* LaPt5 [P6/mmm], copper-for-platinum substitution (CuPt) (6-fold site), Cu doping level: 10%: PBE lattice constant a 5.437 Å, lattice constant c 4.387 Å, mean distance from the doped site to its 6 nearest neighbours 2.658 Å, change in volume per atom -1.435 %
* O3-type sodium chromium disulfide [R-3m], phosphorus-for-sulfur substitution (PS), P doping level: 25%: r²SCAN lattice constant a 3.526 Å, lattice constant c 19.85 Å, mean distance from the doped site to its 3 nearest neighbours 2.487 Å, change in volume per atom 0.171 %